FeMo2Ta3 (space group P4/mmm), (110)-oriented surface, 8.9 Å film by HISS → computed band gap Eg 0.00 eV
Np2Rh2In (space group P4/mbm) by HSE06 hybrid DFT → computed band gap Eg 0.00 eV
Cr21V2Nb (space group C2/m) by HSE06 hybrid DFT → computed band gap Eg 0.00 eV
SrLi2Na2P2 (space group R-3m), (11-20)-oriented surface, 6.6 Å film by HSE12s → computed band gap Eg 1.21 eV
Mg2Mn2Te3Se (space group Fmm2) by HSE06 hybrid DFT (remark: not the ground state) → computed band gap Eg 2.22 eV
Zn4La (space group Cmcm), (100)-oriented surface, 6.2 Å film by r2SCAN meta-GGA → computed band gap Eg 0.00 eV
SnZnZrMg (space group P-1) by DFT (PBEsol) → computed band gap Eg 0.00 eV
U2Ce2B3C5 (space group Pmm2) by HSE06 hybrid DFT → computed band gap Eg 0.00 eV
PdCuSn2 (space group P-3m1), (11-20) surface, 8.2 Å film by HSE06 hybrid DFT → computed band gap Eg 0.00 eV
Ni2RhRu (space group I-4m2), (100)-oriented surface, 7.2 Å film by HSE12s → computed band gap Eg 0.00 eV
Pt3Ti2 (space group Cmcm), (001)-oriented surface, 6.9 Å film by HSE06 hybrid DFT → computed band gap Eg 0.00 eV
La3Pd, (100) film, about 7 Å thick, with Y for the outermost La by HSE12s → computed band gap Eg 0.00 eV